A sheet of MoTe2 [P-6m2] (1 layer) was studied in DFT (LDA), where its E_vac − E_VBM equals 5.13 eV. When MoTe2 (P63/mmc) is measured, the ionisation energy is 4.9 eV ((0001) face, photoemission).

Gallium substituting for copper in NiAs-type CuSn (site fraction 1/16) was studied in DFT-PBEsol, where its ΔE_sub equals 0.25 eV.

Within DFT-PBEsol, the (10-10) surface of LaPtPdIn [P63mc] (12.0 Å film) is found to have a work function Φ of 3.46 eV.

Within r2SCAN+SOC, the (110) surface plane of Sn₃PdPt₂La₂Ca [Amm2] (slab thickness = 7.9 Å) (remark: doubtful: it includes the strain energy of another functional's geometry) is found to have a surface energy per unit area of 1.15 J/m^2.

A (001)-oriented film of W₅V₂ (approximately 14 Å thick, {310} in cubic notation, with tantalum replacing the outermost tungsten) was studied in SCAN+rVV10, where its calculated band gap equals 0.00 eV.

Within DFT-r2SCAN, ordered GaP₀.₅Sb₀.₅ [C2/m] is found to have a N(E) within ~0.2 eV of E_F of 0.408 states/eV per atom and an average band velocity magnitude at E_F of 9.176 10⁵ m/s.

Within DFT-HSE06, the (112̄0) surface plane of Ni₃PtSc₄ [R3̄m] (slab thickness = 4.5 Å) is found to have a work function Φ of 3.21 eV.

A neutral gallium antisite on the rhodium site (next to 4 Ga and 8 Rh) in GaRh₆Cr [P4/mmm] (32-atom simulation cell) was studied in DFT-PBEsol, where its N(E) within ~0.4 eV of E_F equals 0.884 states/eV per atom, its spin polarization near E_F equals 11.38 %, its net μ_spin per cell equals 2.389 μB and its maximum atom-resolved spin moment equals 0.976 μB.

As substituting for Si in Pd13Si2 [P-1] (1 in 4) was studied in r2SCAN+SOC, where its N(E) within ~0.4 eV of E_F equals 0.773 states/eV per atom.

Within HSE12+SOC, a two-dimensional (2D) nanosheet of ordered SnS₁.₆Se₀.₄ [C2/m] (2 ML) is found to have a calculated E_g (direct) of 2.032 eV.

Within MACE-MPA-0 (machine-learned potential), the (001) surface plane of MnP-type nickel monosilicide (slab thickness = 8.3 Å) is found to have a surface energy per unit area of 1.88 J/m^2.

The (100) surface plane of Tl₂MgSiTe₄ [I4̄2m] (slab thickness = 4.2 Å) was studied in DFT-HSE06, where its calculated band gap equals 1.47 eV.

Within HISS, a neutral vacancy on the zirconium sublattice (site 1 of 2) in Ru₂MoZr₃Si₃ [Cm] (27-atom simulation cell) is found to have a N(E) within ~0.4 eV of E_F of 0.275 states/eV per atom.

Within DFT-HSE06, a neutral vacancy on the rhodium sublattice in Ga₃NiRh₂Hf₃ [P31m] (27-atom cell, chemical potentials of the pure elements) (remark: doubtful: it includes the strain energy of another functional's geometry) is found to have a ΔE_f of 3.03 eV.

Within DFT-HSE06, InZnMg₃ [C2/m] (remark: doubtful: it includes the strain energy of another functional's geometry) is found to have a ΔH_f of -0.06 eV per atom.

GaAlTeSe₄ [I4̄] was studied in DFT-HSE06, where its G_VRH equals 19.03 GPa, its VRH-averaged elastic modulus E equals 41.88 GPa, its Al₂TeSe₄–Ga₂TeSe₄ mixing energy (I4/m endmembers as reference) equals 1.292 meV atom⁻¹, its Poisson's ratio (Hill) equals 0.101, its speed of sound (longitudinal, polycrystalline) equals 3.006 km s⁻¹ and its transverse elastic wave velocity in the polycrystal equals 2.003 km s⁻¹.

Within optB86b-vdW, a neutral vacancy on the scandium sublattice (site 2 of 4) in InSc₄Y₂N₇ [Imm2] (28-atom simulation cell) (remark: doubtful) is found to have a net μ_spin per cell of 0.276 μB and a maximum atom-resolved spin moment of 0.104 μB.

Within TM, a two-dimensional (2D) nanosheet of Pd₂FeO₆ is found to have a N(E) within ~0.4 eV of E_F of 0.314 states/eV per atom, a spin polarization near E_F of -97.13 % and a maximum atom-resolved spin moment of 1.783 μB.

Within DFT-PBEsol, a (100) film of MgY2S3 (about 8 Å thick ({110} on the underlying cubic axes), with Sc for the outermost Y) is found to have a work function Φ of 3.17 eV.

Within BEEF-vdW, the (11-20) surface of Ni3Cu [R-3m] (4.9 Å film) (remark: doubtful: it includes the strain energy of another functional's geometry) is found to have a surface energy per unit area of 2.10 J/m^2.

Within DFT-r2SCAN, rubidium substituting for barium in Ti₆Ba₂O₁₃ [C2/m] (site fraction 1/4) is found to have a lattice constant a of 15.17 Å, a lattice parameter b of 3.922 Å, a cell parameter along the c axis of 9.099 Å, a doped-site bond distance d_avg, averaged over the 11 nearest neighbours of 2.992 Å and a relative change in mean atomic volume of 0.559 %.

Within DFT-r2SCAN, MoCrCaO₆ [Cm] is found to have a magnetic moment of 0.22 μB per atom.

Within DFT-PBEsol, a neutral vacancy on the lead sublattice in PbCuF₆ [P1̄] (32-atom simulation cell) is found to have an average displacement of first-nearest-neighbor atoms away from the defect site of 0.237 Å and a largest displacement of a host atom of 0.303 Å.

A two-dimensional (2D) nanosheet of ordered Hf₀.₅Zr₀.₅S₂ [C2/c] (2 ML) was studied in rVV10, where its electron affinity (EA) equals 5.37 eV.